Calculated properties

Calculations on the Zn interstitial in diamond-cubic germanium (#227) (at the measured lattice, charge +1, spin 1/2, about Td symmetry, nucleus: Ge with 4 Ge at 2.45 to 2.51 Å and 1 Zn at 2.87 Å, 2.87 Å from the atom with the most spin, mean of 6 alike) with DD-PBE0 on HSE06 geometries (remark: probably depends on the cell's size; the isotropic part lacks core polarization) yield a ⁷³Ge isotropic HF parameter a of -11.7 MHz and a ⁷³Ge anisotropic hf coupling A_aniso (A∥ = A_iso + 2A_aniso) of -0.22 MHz.